Computed values

| formula | space group | system | functional | magnetization M [μB per atom] |
|---|---|---|---|---|
| IrCoGe2 | Fm-3m | (110) facet, 4.2 Å thick | LDA | 0.0 |